Calculated properties

With DD-PBE0 on HSE06 geometries, we obtain for the point defect W_Si in Si (charge 0, spin 1, about Td symmetry, nucleus: Si with 4 Si at 2.36 Å, 3.88 Å from the atom with the most spin, mean of 12 alike) a Voronoi atomic spin population ρ of 0.019 electrons.